Task: estimate the PET-OMat-S (machine-learned potential) result for InGa₄As₂Sb₃ (R3m) (+3% biaxial strain in the (0001) plane).
Answer: volume 30.1 Å³/atom

Q: What does DFT (PBE) give for HfMo₂ (Fd3̄m)?
A: The density of states within about 0.2 eV of the Fermi level is 0.533 states/eV per atom.

Q: What does hybrid DFT (HSE06) give for Ge3Si5 (P3m1) (-1% biaxial strain in the (0001) plane)?
A: The calculated band gap is 0.82 eV.

Task: estimate the rev-vdW-DF2 result for MoNbTe₄ (P6̄m2).
Answer: formation energy -0.34 eV/atom

Task: estimate the HSE06@PBE result for CdPbSSe (Cm).
Answer: calculated band gap 1.87 eV

Q: What does DFT (PBE) give for a sheet of MoS2 (+1.6% biaxial strain in its plane)?
A: The electron affinity is 4.46 eV.

Task: estimate the DFT (r2SCAN) result for NiAuSn8 (C222) (+1.5% uniaxial strain along [001]).
Answer: density of states within about 0.2 eV of the Fermi level 0.388 states/eV per atom

Q: What does PW91 give for Pt₂PdNiSi₄ (Pm)?
A: The density of states within about 0.2 eV of the Fermi level is 0.261 states/eV per atom.

Task: estimate the DFT (PBE) result for MnOsPtGa (R3m).
Answer: formation energy -0.18 eV/atom

Q: What does DFT (r2SCAN) give for Hf2N2O (C2/c)?
A: The shortest distance from Hf to another atom is 2.064 Å.

Task: estimate the DFT (PBEsol) result for Ni₃Cu₃Sn₂ (Pm) (-1.5% biaxial strain in the (001) plane).
Answer: calculated band gap 0.00 eV

Q: What does DFT (PBEsol) give for β-Si3N4 (P63/m) (+1% uniaxial strain along [0001])?
A: The calculated smallest direct gap is 4.209 eV.
When unstrained Si3N4 (c (cubic), Fd-3m) is measured, the band gap is 4.8 eV.

Q: What does r2SCAN+D3(BJ)-ATM give for Nb4CN3 (P-6m2)?
A: The volume is 11.0 Å³/atom.

Q: What does vdW-DF-cx give for CsRbCl₂ (P3̄m1) (+2% biaxial strain in the (0001) plane)?
A: The volume is 39.0 Å³/atom.

Q: What does DFT (PBEsol) give for CrTaC₂ (P4/mmm)?
A: The density of states within about 0.2 eV of the Fermi level is 0.605 states/eV per atom, the mean Fermi velocity is 3.098 10⁵ m/s, the spin polarisation near the Fermi level is 46.48 %, the shear modulus (Hill average) is 190.6 GPa, the Young's modulus (Hill average) is 467.6 GPa and the elastic constant C11 is 557.7 GPa.

Q: What does DFT (r2SCAN) give for fluorite-type silicon(IV) oxide (Fm3̄m) (remark: doubtful: it includes the strain energy of another functional's geometry)?
A: The energy relative to the P212121 structure is 1315 meV/atom.

Task: estimate the DFT (PBE) result for Sn₃SiGe₄ (P4̄3m).
Answer: lattice constant a 6.056 Å, density 5.044 g/cm³ and mean distance to the nearest neighbour 2.555 Å

Task: estimate the PBE+U result for CdCr3O7 (R-3).
Answer: magnetic moment 0.55 μB/atom

Q: What does rev-vdW-DF2 give for Zr₃Se₄Te₂ (P3̄m1)?
A: The density of states within about 0.2 eV of the Fermi level is 0.214 states/eV per atom.

Q: What does DFT (PBE) give for PdPt₂Ni (Pmmm)?
A: The density of states within about 0.2 eV of the Fermi level is 1.569 states/eV per atom, the mean Fermi velocity is 2.672 10⁵ m/s, the spin polarisation near the Fermi level is -41.27 % and the largest spin moment on one atom is 0.875 μB.

Q: What does DFT (PBEsol) give for Ga₃PAs₂ (P3m1)?
A: The volume is 21.8 Å³/atom.

Task: estimate the vdW-DF2 result for VW₂NbS₈ (P3m1) (remark: doubtful: the average over energy may be far from the value at the Fermi level itself, and can even change the other way).
Answer: density of states within about 0.4 eV of the Fermi level 0.295 states/eV per atom and spin polarisation near the Fermi level -14.19 %

Q: What does MACE-MPA-0 (machine-learned potential) give for CdZnSiO₄ (Imma)?
A: The lowest optical phonon at the zone centre (negative if imaginary) is 45.46 cm⁻¹.

Q: What does DFT (PBE) give for CoNiSi₄ (P4/mmm) (+1.5% uniaxial strain along [100])?
A: The lattice constant c is 5.318 Å, the density is 4.864 g/cm³, the mean distance to the nearest neighbour is 2.326 Å, the shortest distance from Si to its first shell of neighbours is 2.318 Å, the longest distance from Si to its first shell of neighbours is 2.717 Å and the mean transverse strain is -0.396 %.